According to BEEF-vdW, cubic MgHfIrAl [F-43m] has an extinction coefficient k at 193 nm of 2.657.
According to PET-OMat-S (machine-learned potential), monoclinic ZrTiZnN [P2/m] has a Voigt–Reuss–Hill shear modulus of 72.55 GPa, a Young's modulus (Voigt–Reuss–Hill average) of 180.7 GPa, a largest normal-mode wavenumber at the simulation cell's Brillouin-zone center of 586.4 cm-1, an excess enthalpy over a mechanical mixture of R-3m Ti2ZnN and R-3m Zr2ZnN of 48.83 meV per atom, a Poisson's ratio from the Hill-averaged bulk and shear moduli of 0.245 and a polycrystalline longitudinal elastic wave velocity v_l of 5.943 km s⁻¹.
At the HSE06 level, tetragonal Y2LiSn [P4/mmm] shows an incompressibility of 52 GPa.
According to MS2, rhombohedral PbGeS2 [R-3m] (remark: doubtful: it includes the strain energy of another functional's geometry) has a formation energy per atom of -0.3 eV/atom.
According to B3LYP, cubic InGa7Sb8 [F-43m] has a computed VBM–CBM gap of 0.7 eV.
At the PET-OMat-S (machine-learned potential) level, cubic TaNiGa [F-43m] (+2% biaxial strain in the (001) plane) shows an energy difference ΔE with respect to the unstrained lattice of 11.41 meV per atom and a direction-averaged in-plane stress σ_ip (positive for tension) of 5.729 GPa.
According to AM05, orthorhombic Hf2WSi6 [C222] has a formation energy per atom of -0.6 eV/atom.
At the HSE06 level, Cs3PS3 [R3m] (+0.75% uniaxial strain along [1-100]) shows a computed min. direct gap of 3.477 eV, an energy difference ΔE with respect to the unstrained lattice of 0.025 meV per atom and a uniaxial stress (tension positive) of 0.067 GPa.
According to vdW-DF3-opt2, orthorhombic RbHg2InSe4 [I222] has a computed VBM–CBM gap of 1.1 eV.
At the HSE06 level, BaCuSn3 [I4mm] (+1% biaxial strain in the (100) plane, other dimensions held) shows a softest optical mode frequency at q = 0 (negative if unstable) of 62.52 cm-1.
At the r²SCAN level, tetragonal Yb2AgPtSb2 [P-4m2] shows a cell volume per atom of 25 Å³/atom.
According to PBEsol, orthorhombic barium metaniobate [Pbam] has an ε_s of 81. Measurements on BaNb2O6 (orthorhombic) find a static permittivity of 30 (ceramic, at microwave frequency).
According to r²SCAN, B2 NiMn [Pm-3m] (+4.5% uniaxial strain along [001]) has a DOS near E_F (about ±0.2 eV) of 0.388 states/eV per atom, a Fermi-surface average of v_F of 5.259 10⁵ m/s, a spin polarization ratio near the Fermi energy of -19.93 %, a maximum site-projected spin moment of 3.832 Bohr magnetons, an energy difference ΔE with respect to the unstrained lattice of 3.027 meV per atom and a uniaxial stress (tension positive) of 2.036 GPa.
According to PBEsol+SOC, monoclinic CrCuTe4 [P2/m] has a net magnetic moment μ of 0.4 Bohr magnetons per atom.
At the PBEsol level, tetragonal PtCu [P4mm] shows a (ρλ)_c of 13.89 10⁻¹⁶ Ω m².
According to LDA, orthorhombic Hf3Ni6Zn2Ga [Immm] has a DOS near E_F (about ±0.4 eV) of 0.670 states/eV per atom.